[HSE06] ZrPdSi3 (P2/m): density of states within about 0.2 eV of the Fermi energy = 0.190 states/eV per atom
[r²SCAN] CaGa4O7 (C2/c), uniaxial strain ε = +0.8% along [100]: a = 13.26 Å, lattice parameter b = 9.124 Å, unit cell dimension c = 5.630 Å, mass density = 4.353 g/cm3, mean nearest-neighbour distance = 1.873 Å, d_min(Ca–first shell) = 2.324 Å